Calculated properties

[harmonic transition-state theory on optB88-vdW//rev-vdW-DF2] reaction Al(hfac)(CH3)2* → Al(CH3)2* + hfac* on Al/Cu-terminated η2-CuAl(001) (axes b < c < a), hfac: hexafluoroacetylacetonate (remark: the same calculation in rev-vdW-DF2 missed its lab check on barriers; the path may rise further; a lower path, on which other bonds change too, may exist; only an estimate, as no saddle converged): log10 of the forward rate coefficient in s⁻¹ at 200 °C = 1.8, log10 of the forward rate coefficient in s⁻¹ at 300 °C = 3.9, log10 of the forward rate coefficient in s⁻¹ at 400 °C = 5.4, log10 of the reverse rate constant in s⁻¹ at 300 °C, per site at unit coverages = 10.0, log10 of the reactive sticking probability at 300 °C = 0.0
[harmonic transition-state theory on RPBE//rev-vdW-DF2] reaction Co(tmeda)Cl2* → Co(CH3N(CH2)CH2CH2N(CH3)CH3)Cl2* + H* on Si-terminated CoSi2(111) precovered with 6.1 Co per nm², 1.49 nm² cell, tmeda: tetramethylethylenediamine (remark: an adsorbed state may be short-lived; the barrier may be too high, as the path starts above the reactants' lowest state; may be too fast, as any rise to the separated fragments isn't counted): log10 of the forward rate coefficient in s⁻¹ at 200 °C = -2.7, log10 of the forward rate coefficient in s⁻¹ at 300 °C = -0.3, log10 of the forward rate coefficient in s⁻¹ at 400 °C = 1.5
[harmonic transition-state theory on rev-vdW-DF2] reaction cyclo[CCCHCHCH]* → CCHCHCHC* on Mo(110) precovered with 10.7 O per nm², 1.12 nm² cell (remark: this method missed its lab check on clean surfaces' barriers; the layer has a lower arrangement that the search missed): log10 of the forward rate coefficient in s⁻¹ at 200 °C = 5.8, log10 of the forward rate coefficient in s⁻¹ at 300 °C = 7.1, log10 of the forward rate coefficient in s⁻¹ at 400 °C = 8.0
[harmonic transition-state theory on RPBE//rev-vdW-DF2] CH₃CCH* → CH₃CC* + H* on the Al-terminated D0₂₃ ZrAl₃(110) surface: log10 of the forward rate coefficient in s⁻¹ at 200 °C = -3.7, log10 of the forward rate coefficient in s⁻¹ at 300 °C = -0.7, log10 of the forward rate coefficient in s⁻¹ at 400 °C = 1.4, log10 of the reverse rate constant in s⁻¹ at 300 °C, per site at unit coverages = 5.2, log10 of the reactive sticking probability at 300 °C = -5.4
[harmonic transition-state theory on optB88-vdW//rev-vdW-DF2] reaction Al(C2H5)(acac)* → Al(acac)* + C2H5* on Al/Cu-terminated θ-CuAl2(101), acac: acetylacetonate (remark: the same calculation in rev-vdW-DF2 missed its lab check on barriers): log10 of the forward rate coefficient in s⁻¹ at 200 °C = 2.9, log10 of the forward rate coefficient in s⁻¹ at 300 °C = 4.6, log10 of the forward rate coefficient in s⁻¹ at 400 °C = 5.9, log10 of the reverse rate constant in s⁻¹ at 300 °C, per site at unit coverages = 10.8
[harmonic transition-state theory on RPBE//rev-vdW-DF2] decomposition of surface-bound RuCl₄ to surface-bound RuCl₃ and Cl on Ru(0001) with 11.8 coadsorbed H atoms per nm², 1.02 nm² cell (remark: may be too fast, as any rise to the separated fragments isn't counted): log10 of the forward rate coefficient in s⁻¹ at 200 °C = 12.0, log10 of the forward rate coefficient in s⁻¹ at 300 °C = 12.2, log10 of the forward rate coefficient in s⁻¹ at 400 °C = 12.3, log10 γ (reaction probability per gas-phase collision with the surface, no blocking by the layer, 300 °C) = 0.0
[harmonic transition-state theory on optB88-vdW//rev-vdW-DF2] decomposition of surface-bound SiH₄ to surface-bound SiH₃ and H on Ir(211) with 14.6 coadsorbed F atoms per nm², 1.09 nm² cell (remark: the same calculation in rev-vdW-DF2 missed its lab check on clean surfaces' barriers; the layer rearranges into a lower form than its reference; it may split as it lands; the layer has a lower arrangement that the search missed; counts from the reactant's rearranged layer; the top may be too high, as its layer is in a higher form than the reactant's; the barrier may be too low, as DFT didn't follow the whole path): log10 of the forward rate coefficient in s⁻¹ at 200 °C = 2.4, log10 of the forward rate coefficient in s⁻¹ at 300 °C = 4.1, log10 of the forward rate coefficient in s⁻¹ at 400 °C = 5.4
[harmonic transition-state theory on RPBE//rev-vdW-DF2] reaction Si3H8* → SiH3SiHSiH3* + H* on Si-terminated PtSi(011) (axes b < a < c) precovered with 3.8 CH2CHCH2 per nm², 1.58 nm² cell (remark: the reactant is unbound in this method, so this means little): log10 of the forward rate coefficient in s⁻¹ at 200 °C = -10.9, log10 of the forward rate coefficient in s⁻¹ at 300 °C = -7.1, log10 of the forward rate coefficient in s⁻¹ at 400 °C = -4.4